formula	space group	case	method	remark	result
zinc-blende GeSi	F-43m	Ca on Si's site, ordered model, charge -2, Ca relaxed off the site, no free-carrier scattering, 1e20 defects/cm³	r2SCAN + T-matrix and Boltzmann transport	this method missed its lab check on dopants that give free carriers; the real, disordered material conducts heat much less well	reduction of the lattice thermal conductivity at 300 K 75 %; added thermal resistivity at 300 K 23 m K/kW
clean ruthenium (0001) surface	-	reaction [C3H8N]* + HfCp(NMe2)3 → NMe2* + [C3H8N]Hf(C5H5)(NMe2)2* (HfCp(NMe2)3 = (cyclopentadienyl)tris(dimethylamido)hafnium) at a full inhibitor layer of trimethylamine (bound by NMe3 → C3H8N* + ½ H2; 3.2 per nm²), 1.57 nm² surface unit cell, gas-phase pressure of 10 Pa	transition-state theory on rev-vdW-DF2//r2SCAN+rVV10	not checked against measurements; an unconfirmed saddle; with estimated vibrations	log10 of the rate constant of the reaction from the adsorbed state in s⁻¹ (250 °C) -14.6
gaseous GaMe2(NH3)	-	name: amminedimethylgallium	binary-encounter-Bethe (BEB) theory on Hartree-Fock orbitals with an ωB97M-V threshold	not checked against measurements	peak total electron-impact ionization cross section 13.0 Å²; electron energy at the peak of the ionization cross section 70 eV
an extra Mo atom in organosilicate glass (SiCOH) with one methyl group to each Si	-	charge +1, mean over cells' lowest sites	r2SCAN	this method missed its lab check; the glass is a bond-switching model	distance from Mo to its nearest atom 1.86 Å
O adatom on clean Ni(111)	-	adsorbate surface density 1.20 × 10¹⁸ m⁻²	r2SCAN+rVV10	-	deformation energy of the surface 0.13 eV; interaction energy of the deformed adsorbate and surface -5.57 eV; nonlocal dispersion term of the adsorption energy -0.10 eV; zero-point energy change on adsorption 0.08 eV; highest harmonic wavenumber of the adsorbate 567 cm-1
BPSG with an atomic ratio B:P:Si = 3:2:14 (modeled as Si₂₈B₆P₄O₇₅)	-	one He atom, at rest in the lowest-energy site of one cell, centered 2.92 Å from the nearest atom of the pristine glass, shortest contact He–O 2.94 Å	r2SCAN+rVV10	the glass is a bond-switching model	Bader charge of He -0.01 e; largest displacement of an atom of the glass 0.02 Å; strain energy of the glass 0.00 eV
protonation of adsorbed acac by NH₃* to form Hacac* and NH₂* on Rh(111)	-	Hacac: acetylacetone (enol), acac: acetylacetonate	harmonic transition-state theory on optB88-vdW//rev-vdW-DF2	the same calculation in rev-vdW-DF2 missed its lab check on barriers	log10 of the forward rate constant in s⁻¹ (200 °C, per site at unit coverages) 3.0; log10 of the forward rate constant in s⁻¹ (300 °C, per site at unit coverages) 4.6; log10 of the forward rate constant in s⁻¹ (400 °C, per site at unit coverages) 5.7; log10 of the backward rate constant in s⁻¹ (300 °C, per site at unit coverages) 8.4
gaseous ZnEt2(NCMe)⁺	-	doublet, cation of: (acetonitrile)diethylzinc	ωB97X-D3(BJ)	-	shortest Zn-C distance (center to ligand) 1.963 Å; longest Zn-C distance (center to ligand) 2.239 Å; Zn-N distance 2.000 Å; C-Zn-C angle 110 degrees; smallest C-Zn-N angle 103 degrees; largest C-Zn-N angle 147 degrees
Si (elemental silicon)	-	Zn(Si)–Cuᵢ, charge 0, spin 1/2, about Cs symmetry, nucleus: Si with 4 Si at 2.35 to 2.36 Å, 3.81 Å from the atom with the most spin, mean of 2 alike	HSE06	the isotropic part lacks core polarization	isotropic ²⁹Si hyperfine coupling a -6.56 MHz; axial ²⁹Si hyperfine coupling b (A∥ = a + 2b) -2.48 MHz
V_O + F near the interface of a-SiO₂ on a-InGaZnO₄	-	0.3 Å deep in a-SiO₂, measured from interface 1	HISS	one site in one model; shallow levels aren't counted	stable charge across the gap of amorphous InGaZnO4 1 e
Sc2Pt3Si2	Pbam	r2SCAN structure, axes c < a < b	PBEsol	-	product ρλ of resistivity and mean free path (constant mean free path, along a) 115 ×10⁻¹⁶ Ω m²; product ρλ of resistivity and mean free path (constant mean free path, along b) 46.0 ×10⁻¹⁶ Ω m²; product ρλ of resistivity and mean free path (constant mean free path, along c) 35.0 ×10⁻¹⁶ Ω m²; product ρλ of resistivity and mean free path (constant mean free path, from the conductivity's mean over directions) 50.8 ×10⁻¹⁶ Ω m²
CaF2	Fm-3m	Si on F's site	r2SCAN	-	distance from the Si atom to its nearest neighbour, Ca (charge -2) 2.55 Å; displacement of the Si atom from the lattice site (charge -2) 1.03 Å; distance from the Si atom to its nearest neighbour, Ca (charge -3) 2.63 Å; displacement of the Si atom from the lattice site (charge -3) 1.05 Å
amorphous InGaZnO₄ generated with a cooling rate of 270 K/ps	-	O atom (bonded to 1 In, 1 Ga and 1 Zn; to 1 In, 2 Ga and 1 Zn without the defect; 3.89 Å from the defect) at interstitial H (charge -1; as a hydroxyl; nearest metals Zn at 2.6 Å, In at 2.6 Å, In at 2.7 Å, Ga at 3.0 Å and In at 3.4 Å)	r2SCAN	not checked against measurements; a learned potential made the glass; metals trap two of the electrons, and in HSE06 such forms are almost never as stable as charge +1; without the cell's charged background, about 0.2 eV higher per unit of positive charge; with the core hole its sign may differ	initial-state O 1s binding-energy shift (relative to its element's mean in the defect-free film) -0.09 eV; initial-state O 1s binding-energy shift (relative to the same atom without the defect) -0.55 eV
fluorinated α-Al2O3(0001), with 15.3 bridging F per nm²	-	recoil ejection of F from the surface, 1.37 nm² slab at 0 K, outermost F launched along the outward normal, 2 bonds to substrate Al	r2SCAN+rVV10 on r2SCAN geometries	not checked against measurements	frozen-atom removal energy (to take neutral F far away with every atom frozen) 7.93 eV
TaP (tantalum monophosphide)	I4₁md	free-standing [100] nanowire (d = 0.6 nm), wire stoichiometry Ta₃P₃, 6 atoms in the 1D unit cell	r2SCAN	-	density of states at the Fermi level 0.621 states/(eV atom)
Hf-doped wurtzite Al₀.₇₅Sc₀.₂₅N with Hf on 12.5% of cation sites and charge-compensating vacancies on 4.17% of cation sites	-	zero stress, one Al₂₈Sc₁₂Hf₆N₄₈ special quasirandom structure (SQS), single-domain	r2SCAN+rVV10	this method missed its lab check	piezoelectric constant d33 28.3 pm/V; piezoelectric constant d31 -9.4 pm/V; piezoelectric constant d15 -1.4 pm/V; piezoelectric constant d33,f of a clamped film (along c) 15.98 pm/V
reaction Mo(PhEt)2* + O* → Mo(cyclo[C(CHCH3)CHCHCHCHCH])(PhEt)* + OH* on Mo(110) precovered with 4.6 O per nm²	-	1.75 nm² cell, PhEt: ethylbenzene	rev-vdW-DF2	this method missed its lab check on clean surfaces' barriers	activation barrier from the separately adsorbed reactants 1.59 eV
gas-phase reaction ZnMe(NEtMe) → ZnMe(NHMe) + C2H4	-	-	transition-state theory on ωB97M(2)//PBE0-D3(BJ)	not checked against measurements	log10 of the high-pressure rate constant in s⁻¹ (200 °C) -16.5; log10 of the high-pressure rate constant in s⁻¹ (300 °C) -11.2; log10 of the high-pressure rate constant in s⁻¹ (400 °C) -7.6
gas-phase reaction TeCl2 + H2O → TeCl(OH) + HCl	-	-	ωB97M-V//PBE0-D3(BJ)	not checked against measurements	reaction enthalpy at 298 K 44.4 kJ/mol; Gibbs energy of reaction at 298 K and 1 bar 44 kJ/mol; Gibbs energy of reaction at 500 K and 1 bar 43 kJ/mol; Gibbs energy of reaction at 700 K and 1 bar 42 kJ/mol
Al (aluminium)	Fm3̄m	F–vacancy complex, relative to the vacancy-free host, F adjacent to 3 Al, HF as F source and H₂ as by-product	RPBE on rescaled r2SCAN geometries	not checked against measurements	solution energy (without zero-point energy) 0.57 eV; solution energy (with zero-point energy from r2SCAN) 0.51 eV
gaseous MnF4	-	name: manganese tetrafluoride	binary-encounter-Bethe (BEB) theory on Hartree-Fock orbitals with an ωB97M-V threshold	not checked against measurements; its ionization threshold is unsure; Hartree-Fock's electronic state may differ from DFT's	electron-impact ionization rate coefficient (Maxwellian electrons, kT = 2 eV) 7e-18 m³/s; electron-impact ionization rate coefficient (Maxwellian electrons, kT = 3 eV) 1.4e-16 m³/s; electron-impact ionization rate coefficient (Maxwellian electrons, kT = 5 eV) 2e-15 m³/s; electron-impact ionization rate coefficient (Maxwellian electrons, kT = 10 eV) 2e-14 m³/s
anatase titania	-	Bi(Ti), ground-state structure at each charge state q	HSE06	not checked against measurements	relaxation volume (charge -1, Fermi level at the valence band top) 20.6 Å³; relaxation volume (charge -1, Fermi level at the conduction band bottom) 20.8 Å³; slope of the formation energy with tensile biaxial strain in the (001) plane (charge -1, Fermi level at the valence band top) -220 meV/%; slope of the formation energy with tensile strain under uniaxial stress along [100] (charge -1, Fermi level at the valence band top) -87 meV/%
wurtzite Al0.67Sc0.33N with La on 16.7% of the cation sites	-	stress-free, one quasi-random Al24Sc16La8N48 cell	r2SCAN+rVV10	this method missed its lab check	optical permittivity perpendicular to c 5.84; optical permittivity along c 5.95
Se + Hg system (two neutral atoms in free space)	-	lowest electronic state found, classical scattering, repulsive part of the potential, vs. center-of-mass energy	scalar-relativistic PBE0	not checked against measurements	momentum-transfer cross section (at 100 eV) 4.94 Å²; momentum-transfer cross section (at 300 eV) 3.24 Å²; momentum-transfer cross section (at 1000 eV) 1.86 Å²; momentum-transfer cross section (at 3000 eV) 1.02 Å²
gaseous Mo(EtCp)(CO)⁻	-	triplet, anion of: carbonyl(ethylcyclopentadienyl)molybdenum	B2GP-PLYP-D3(BJ)//ωB97X-D3(BJ)	the singlet is spin-contaminated, so the true gap may differ much; a ground state's spin is unsure; spin-contaminated; an electronic state is unsure	electronic energy of the singlet relative to the triplet -0.06 eV
amorphous Al2O3 on amorphous SiO2	-	O atom (bonded to 2 Si at 1.61 to 1.62 Å with an angle of 150°; 2.3 Å from the defect's centre; 6.5 Å into the amorphous SiO2 from the interface) at an O vacancy (charge +1; spin moment 1 μB; 5.9 Å into the amorphous SiO2 from the interface) in a stack	HSE06	one small model of the interface	intrinsic-atomic-orbital (IAO) charge of O (ground state) -0.91 e
TiSi (titanium monosilicide)	Pnma	hydrogen trapped by the titanium vacancy	r2SCAN	not checked against measurements	log10 of the vacancies per host atom needed to trap half of the H (100 °C) -4.2; log10 of the vacancies per host atom needed to trap half of the H (400 °C) -2.5; log10 of the vacancies per host atom needed to trap half of the H (800 °C) -1.8
gaseous GeH2(vinyl)⁺	-	singlet, cation of: dihydrido(vinyl)germanium	ωB97X-D3(BJ)	-	zero-point energy 1.580 eV; lowest harmonic wavenumber 224 cm-1; highest harmonic wavenumber 3251 cm-1
wurtzite GaN with 41.7% Sc on the cation sublattice	-	(0001) thin film under -2% biaxial strain, one quasirandom Ga₂₈Sc₂₀N₄₈ supercell	LDA	not checked against measurements	longitudinal sound speed along c at open circuit 7.26 km/s
gas-phase dissociation ReO2(OMe) → ReO2 + OCH3	-	-	r2SCAN-D4//ωB97X-D3(BJ)	not checked against measurements	bond dissociation energy at 0 K 4.71 eV
gaseous MoCp(CO)(NO)	-	name: carbonyl(cyclopentadienyl)(nitrosyl)molybdenum	ωB97X-D3(BJ)	-	zero-point energy 2.776 eV
gaseous LaCl2	-	name: lanthanum dichloride	r2SCAN-D4//ωB97X-D3(BJ)	not checked against measurements	adiabatic ionization energy 5.93 eV; vertical electron affinity 0.92 eV; adiabatic electron affinity 1.19 eV; anion vertical detachment energy 1.27 eV